Computed values

Formula	Space group	System	Functional	Remark	Result
WRu₂	Cmcm	nonmagnetic calculation	r2SCAN	-	crystal density 14.95 g/cm3; energy of cohesion 6.86 eV per atom; electronic DOS g(E_F) 0.776 per eV per atom
Ga₃₅BN₃₆	P3m1	-	r²SCANh	-	cell volume per atom 11 Å3/atom
SmThPo₆	Amm2	-	r²SCAN+D4	-	shear modulus 18 GPa; Young's modulus (Y) 47 GPa
Er₂SbCl₂	P-3m1	-	r²SCAN+D4	4f moments left out	magnetization M 0.0 μ_B/atom
Cd4TeSe3	Pmm2	-	r²SCAN+rVV10	-	ionisation energy of a hydrogen-like donor 12.3 meV; effective donor Bohr radius a_D 57.4 Å; total (electronic + ionic) dielectric constant ε_0 for screening of a point charge 10.2
Hf₇Ta(P₂O₇)₈	P1	-	r2SCAN	the magnetic order is undecided	maximum local moment m_max 0.41 μ_B; saturation magnetization 0.01 T; energetic preference for ferromagnetism over the lowest-lying alternative ordering 0.0 meV per magnetic atom
Tl2GeS3	P-1	-	r2SCAN	-	shear modulus 7 GPa; Young's modulus (Y) 19 GPa
Ba2Pd5Au12	R-3m	interstitial H	r2SCAN	-	E_bind (single H interstitial) -0.06 eV; volume occupied by a single inserted H atom 3.8 Å³; net spin moment change of the simulation cell after inserting one hydrogen atom 0.00 μ_B
SrNi7C32O32	R3	no spin	r²SCAN+rVV10	-	formation energy from the elements -0.6 eV per atom
dithionitronium hexafluoroarsenate	C2/m	-	rev-vdW-DF2	-	cell volume per atom 16 Å3/atom
Ba₂Pd₁₇	R-3m	-	r2SCAN	-	shear modulus 42 GPa; Young's modulus (Y) 114 GPa
BaCu₂S₂	Pnma	-	a search for surface states (r²SCAN+rVV10)	may differ on a face or cut of like energy	computed extent of unoccupied surface states into the band gap 0.00 eV; computed energy by which filled surface states extend into the bandgap 0.00 eV; computed energy range of the band gap covered by surface states 0.00 eV